Simulation summary

* RbCaCO3F in P-6m2: HSE12 electron effective mass 0.56 electron masses
* monoclinic ordered Mg₀.₂₅Cd₀.₇₅S₀.₂₅Se₀.₇₅ in Cm: TASK electron effective mass 0.20 electron masses
* Al2PAs in I-42d: DFT-PBEsol (remark: doubtful) electron effective mass 0.31 electron masses
* triclinic ordered Cs₀.₅Rb₀.₅Se₃ in P1: DFT-PBEsol (remark: doubtful: it relaxed to a cell whose proportions differ from the given one's by over 8%) electron effective mass 0.81 electron masses
* GeI2 in P63mc, sheet, 2 layers: DFT-HSE06 electron effective mass 0.22 electron masses
* orthorhombic zinc tantalate in Imm2: HISS (remark: doubtful) electron effective mass 0.83 electron masses
* monoclinic ordered Bi₂S₀.₅TeSe₁.₅ in Cm: r2SCAN+D3(BJ) electron effective mass 0.16 electron masses
* triclinic AuK₂I₂Br₃ in P1: DFT-PBEsol (remark: doubtful) electron effective mass 0.14 electron masses
* trigonal In₂AlB₃P₃Sb₃ in P31m: DFT-r2SCAN electron effective mass 0.27 electron masses
* triclinic Sc₂Bi₅YO₁₂ in P1: DFT-PBEsol electron effective mass 1.38 electron masses
* InGa3TeSe3 in Cm, sheet, 2 layers: rVV10 electron effective mass 0.12 electron masses
* orthorhombic PdK₂Te₂ in Immm: DFT-HSE06 electron effective mass 0.38 electron masses